Computed values

1. ThSi (space group Cmcm): r2SCAN meta-GGA ΔEf -0.70 eV per atom; vs expt.: ThSi (Pnma): formation enthalpy = -30.6 kcal/mol (298 K)
2. Hg2P2Se6 (space group C2/c), species: O2, start: crystal: r2SCAN meta-GGA energy released on O2 uptake 5.57 eV per molecule, O2 uptake by weight in the first reaction step 8.5 %
3. BaSr2Bi2 (space group P-3m1): r2SCAN meta-GGA ΔEf -1.14 eV per atom
4. orthorhombic Na2BaCdP2 (space group Pmc21): r2SCAN+rVV10 atomic volume 25.1 Å³/atom
5. NaAuCl2 (space group I4/mcm): HSE06 hybrid DFT calculated direct band gap 3.98 eV
6. orthorhombic Mg2InO2(BO3) (space group Cmc21): r2SCAN meta-GGA ρ 4.57 g/cc, formation energy ΔEcp relative to the most competing phases 62 meV/atom, cohesive energy 5.46 eV per atom
7. monoclinic CaH(NH2) (space group P21/c): r2SCAN meta-GGA atomic volume 12.0 Å³/atom
8. trigonal Ni2PdF6 (space group P-31m): r2SCAN+rVV10 ΔEf -1.98 eV per atom